{"compound": "Be5Rh", "space_group": "F-43m", "method": "anisotropic Eliashberg theory in r2SCAN", "anisotropic Eliashberg T_c (r2SCAN) [K]": 1.9}
{"compound": "ZrLi2Rb2Te4", "space_group": "Ibam", "method": "HSE", "computed minimum direct band gap [eV]": 2.55}
{"compound": "Al3Hf4", "space_group": "P6/mmm", "method": "PBEsol, Reuss's bound at 300 K", "PBEsol-calculated K_Reuss at 300 K [GPa]": 118.4}
{"compound": "aluminum vanadate (AlVO4)", "space_group": "Fd-3m", "method": "r²SCAN", "magnetization M [Bohr magnetons per atom]": 0.00}